Q: What does HSE06 on r2SCAN geometries give for a Zn atom (bonded to 5 O at 1.99 to 2.40 Å) in amorphous In-Ga-Zn oxide (In:Ga:Zn = 1:3:6) (defect-free, quenched sample 8) (remark: such values missed their lab check; a learned potential made the glass)?
A: The C_Q(⁶⁷Zn) is 9.8 MHz.

Q: What does HSE06 on r2SCAN geometries give for a Zn atom (bonded to 4 O; 3.98 Å from the defect) at an O vacancy holding two H (charge 0; as two H on metals; the missing O was bonded to 1 Ga and 3 Zn; nearest metals Ga at 1.7 Å, Zn at 2.2 Å, Zn at 2.4 Å, Zn at 2.5 Å and Zn at 3.3 Å) in non-crystalline Ga-Zn oxide of metal composition Ga:Zn = 1:2 (remark: such values missed their lab check; a learned potential made the glass; includes a lasting rearrangement of the glass; the sign means little, as η is near 1)?
A: The C_Q(⁶⁷Zn) is 12.3 MHz.

Q: What does HSE06 on r2SCAN geometries give for a Zn atom (bonded to 4 O at 1.95 to 2.16 Å) in non-crystalline Ga-Zn oxide of metal composition Ga:Zn = 1:5 (defect-free, quenched sample 5) (remark: such values missed their lab check; a learned potential made the glass)?
A: The C_Q(⁶⁷Zn) is 27.7 MHz.

Task: estimate the HSE06 on r2SCAN geometries result for a Zn atom (bonded to 4 O; 3.87 Å from the defect) at interstitial H (charge +1; as a hydroxyl; nearest metals Zn at 2.4 Å, Zn at 2.5 Å, Zn at 2.7 Å, In at 2.8 Å and Zn at 3.0 Å) in non-crystalline In-Zn oxide of metal composition In:Zn = 1:3 (remark: such values missed their lab check; a learned potential made the glass; the sign means little, as η is near 1).
Answer: C_Q(⁶⁷Zn) -15.9 MHz

Q: What does DFT (r2SCAN) give for a Zn atom (bonded to 4 O at 1.88 to 2.21 Å) in non-crystalline Ga-Zn oxide of metal composition Ga:Zn = 1:1 (defect-free, quenched sample 3) (remark: such values missed their lab check; a learned potential made the glass)?
A: The C_Q(⁶⁷Zn) is -38.0 MHz and the asymmetry parameter of the nuclear quadrupole interaction is 0.58.

Q: What does LAK on r2SCAN geometries give for a Zn atom (neighbours O at 1.91, 1.92, 2.11 and 2.13 Å; nearest metal Ga at 2.88 Å; 3.93 Å from the defect) at an O vacancy (charge +2; the missing O was bonded to 1 In, 1 Ga and 2 Zn; nearest metals Zn at 2.2 Å, Ga at 2.3 Å, Zn at 2.4 Å, In at 2.6 Å and Zn at 3.4 Å) in amorphous In-Ga-Zn oxide (In:Ga:Zn = 2:1:3) (remark: such values missed their lab check; a learned potential made the glass)?
A: The C_Q(⁶⁷Zn) is 32.3 MHz and the asymmetry parameter of the nuclear quadrupole interaction is 0.56.

Q: What does DFT (r2SCAN) give for a Zn atom (neighbours O at 1.95, 1.97 and 1.98 Å; H at 1.65 Å; nearest metal In at 2.87 Å; 1.64 Å from the defect) at interstitial H (charge -1; as H on metal; nearest metals Zn at 1.6 Å, In at 2.2 Å, Zn at 2.4 Å, Zn at 3.1 Å and In at 3.3 Å) in non-crystalline In-Zn oxide of metal composition In:Zn = 1:2 (remark: such values missed their lab check; a learned potential made the glass; usually not the lowest form at this charge)?
A: The C_Q(⁶⁷Zn) is -12.4 MHz and the asymmetry parameter of the nuclear quadrupole interaction is 0.64.